DFT results

1. *Si2H6 + *I → *SiH3SiH2 + *HI over Si-terminated HfSi(210) (cell axes b < c < a): rev-vdW-DF2 (remark: the barrier may be too low, as DFT didn't follow the whole path; the barrier may be far too high, as the path may not begin at the reactant's lowest pose) zero-point correction to the forward barrier -0.12 eV
2. an O vacancy near the interface of amorphous SiO2 on amorphous InGaZnO4, 0.8 Å into the amorphous InGaZnO4 from interface 1, total charge +2, reaction: among the atoms of H in the O vacancy + H on a nearby anion, a step that breaks Zn-O, Zn-O, O-H and Si-H and forms Ga-O, Zn-O, Zn-O, O-H and Si-H: r2SCAN (remark: one path at one site in one model; a more direct path may be much lower; an end point may not be fully relaxed; only one step of a longer route, starting from an intermediate; the reactants have a lower arrangement; only H's modes are counted; not checked against measurements) zero-point correction to the forward barrier (with hydrogen) -0.160 eV, zero-point correction to the forward barrier (with deuterium) -0.113 eV, zero-point correction to the reverse barrier (with hydrogen) -0.162 eV, zero-point correction to the reverse barrier (with deuterium) -0.114 eV, zero-point correction to the reaction energy (with hydrogen) 0.001 eV, zero-point correction to the reaction energy (with deuterium) 0.001 eV
3. an O vacancy near the interface of GeO2 on Ge(001), 5.1 Å into the amorphous GeO2 from interface 2, total charge 0, reaction: Ge-Ge + a free H atom → Ge• + H-Ge, or a bridge of H: r2SCAN (remark: one path at one site in one model; the start was held apart, and is no minimum; a doubtful saddle; may include a change elsewhere in the stack; no saddle lies above both ends; only H's modes are counted; not checked against measurements) zero-point correction to the forward barrier (with hydrogen) 0.000 eV, zero-point correction to the forward barrier (with deuterium) 0.000 eV, zero-point correction to the reverse barrier (with hydrogen) -0.185 eV, zero-point correction to the reverse barrier (with deuterium) -0.131 eV, zero-point correction to the reaction energy (with hydrogen) 0.185 eV, zero-point correction to the reaction energy (with deuterium) 0.131 eV
4. Ge•(Si₂Ge) dangling bond near the relaxed Si0.75Ge0.25(001)/SiO2 boundary, 1.4 Å into the Si0.75Ge0.25 from interface 1, total charge +1, reaction: Ge-H + H in a bond of the channel → bare Ge + H2: r2SCAN (remark: one path at one site in one model; the reactants have a lower arrangement; only H's modes are counted; the same calculation in HSE06 missed its lab check) zero-point correction to the forward barrier (with hydrogen) -0.097 eV, zero-point correction to the forward barrier (with deuterium) -0.069 eV, zero-point correction to the reverse barrier (with hydrogen) -0.054 eV, zero-point correction to the reverse barrier (with deuterium) -0.038 eV, zero-point correction to the reaction energy (with hydrogen) -0.044 eV, zero-point correction to the reaction energy (with deuterium) -0.031 eV
5. a regular O atom near the interface of HfO2 on Si(001), 0.3 Å into the amorphous HfO2 from interface 1, the upper (001) face of Si against HfO2, total charge +1, reaction: H in a bond of the channel → H on the interface's O: r2SCAN (remark: one path at one site in one model; more than one step, with one saddle converged; only H's modes are counted; not checked against measurements) zero-point correction to the forward barrier (with hydrogen) -0.088 eV, zero-point correction to the forward barrier (with deuterium) -0.062 eV, zero-point correction to the reverse barrier (with hydrogen) -0.207 eV, zero-point correction to the reverse barrier (with deuterium) -0.146 eV, zero-point correction to the reaction energy (with hydrogen) 0.119 eV, zero-point correction to the reaction energy (with deuterium) 0.084 eV
6. an N dangling bond (backed by two Si) near the interface of Si3N4 on the polar faces of Al0.25Ga0.75N, 4.8 Å into the amorphous Si3N4 from interface 2, the N face, (000-1), of Al0.25Ga0.75N against Si3N4, total charge 0, reaction: N-H → bare N + H on a nearby anion: r2SCAN (remark: one path at one site in one model; only H's modes are counted; not checked against measurements) zero-point correction to the forward barrier (with hydrogen) -0.125 eV, zero-point correction to the forward barrier (with deuterium) -0.088 eV, zero-point correction to the reverse barrier (with hydrogen) -0.142 eV, zero-point correction to the reverse barrier (with deuterium) -0.101 eV, zero-point correction to the reaction energy (with hydrogen) 0.018 eV, zero-point correction to the reaction energy (with deuterium) 0.012 eV